compound & symmetry & theory & result & observed \\
\hline
Fe2O3 & C2/c & r2SCAN+U & shear modulus G 68 GPa; Young's modulus E 180 GPa & Fe2O3 (hematite, R-3c): shear modulus 91 GPa (298 K, isotropic average), Young's modulus 200 GPa (approximate) \\
Cs3NaFe12O20 & Fm-3 & r2SCAN+U & compression modulus 69 GPa & - \\